{"compound": "Cu2PbS2Te", "space_group": "Imm2, no. 44", "system": "at 1.5 GPa", "method": "DFT (LDA)", "N(E) within ~0.2 eV of EF [states/eV per atom]": 0.707}
{"compound": "SrPt4Sn", "space_group": "F-43m, no. 216", "method": "DFT-PBEsol", "remark": "without LO-TO splitting", "top zone-centre optical mode [cm⁻¹]": 219}
{"compound": "BiZnPTe", "space_group": "R-3m, no. 166", "system": "on the lattice of YZnPTe", "method": "SCAN+rVV10", "theoretical energy band gap [eV]": 0.23}
{"compound": "MnFe2Ni", "space_group": "P4/mmm, no. 123", "method": "DFT-PBEsol", "remark": "doubtful", "volume [Å³/atom]": 10.5}
{"compound": "Zr5Se8Te2", "space_group": "P3m1", "method": "rev-vdW-DF2", "formation energy from the elements [eV per atom]": -1.27}
{"compound": "IrCu4Ag", "space_group": "P3m1", "method": "MACE-MPA-0 (machine-learned potential)", "Hill shear modulus [GPa]": 49.30, "modulus of elasticity (Hill average) [GPa]": 132.7, "C11 [GPa]": 241.2, "C12 [GPa]": 140.7, "C13 [GPa]": 81.24, "C33 [GPa]": 216.5}
{"compound": "Ag3MnF7", "space_group": "Cm, no. 8", "method": "PET-OMat-S (machine-learned potential)", "remark": "without LO-TO splitting", "top zone-centre optical mode [cm⁻¹]": 558}
{"compound": "Li6PO5I", "space_group": "F-43m", "method": "SevenNet-0 (machine-learned potential)", "volume [Å³/atom]": 12.0}
{"compound": "K2TaAlO6", "space_group": "P4/mmm, no. 123", "system": "P4/mmm order with 33% unlike pairs", "method": "DFT-r2SCAN", "remark": "doubtful", "N(E) within ~0.4 eV of EF [states/eV per atom]": 0.607}
{"compound": "Ti4CoAu3", "space_group": "P4/mmm, no. 123", "method": "MACE-MPA-0 (machine-learned potential)", "incompressibility [GPa]": 133}
{"compound": "IrO2 (iridium dioxide)", "space_group": "Pa-3, no. 205", "system": "+3% biaxial strain in the (001) plane, other dimensions held", "method": "DFT-r2SCAN", "mean nearest-neighbor separation [Å]": 2.035, "min. Ir–1NN distance [Å]": 2.035, "longest Ir bond length in the first coordination shell [Å]": 2.053}
{"compound": "GdBi2O4Cl", "space_group": "P4/mmm, no. 123", "method": "DFT-HSE06", "remark": "without LO-TO splitting", "top zone-centre optical mode [cm⁻¹]": 550}